Simulation summary

formula & symmetry & system & method & result \\
\hline
cadmium bismuth sulfide (CdBi$_{2}$S$_{4}$) & R$\bar{3}$m & +0.75% strain applied along the [1$\bar{1}$00] axis & MACE-MPA-0+D3(BJ) (machine-learned potential) & strain-induced change in total energy 0.278 meV/atom; uniaxial normal stress (compression negative) 0.487 GPa \\
ordered Cd$_{0.5}$Hg$_{0.5}$S$_{0.25}$Te$_{0.75}$ & P3m1 & +1% isotropic strain within the (0001) plane & r2SCAN+D4+SOC & strain-induced change in total energy 1.503 meV/atom; ⟨σ$_{∥}$⟩ (tension positive) 0.736 GPa \\